1. KCuH2O2 (C2, monoclinic), P = 10 GPa: DFT (PBEsol) (remark: doubtful) shortest distance from H to its first shell of neighbours 1.007 Å, longest distance from H to its first shell of neighbours 1.007 Å
2. Li2H2SeO5 (P2_1, monoclinic): DFT (PBEsol) shortest distance from H to its first shell of neighbours 0.992 Å, longest distance from H to its first shell of neighbours 0.995 Å
3. monoclinic NaOH: DFT (PBEsol) shortest distance from H to its first shell of neighbours 0.978 Å, longest distance from H to its first shell of neighbours 0.978 Å
4. HFeO2 (Pmn2_1, orthorhombic), (001) in-plane biaxial strain of +1.6%: DFT (PBEsol) (remark: doubtful) shortest distance from H to its first shell of neighbours 1.066 Å, longest distance from H to its first shell of neighbours 1.066 Å